Computed values

PbAsO<sub>3</sub>Cl [P-3, no. 147], (0001) slab by r²SCAN+rVV10 -> semilocal ionization energy 7.16 eV, electron affinity (semilocal DFT) 4.12 eV
delafossite copper aluminum dioxide [R-3m, no. 166] by r2SCAN -> heat of formation -2.30 eV per atom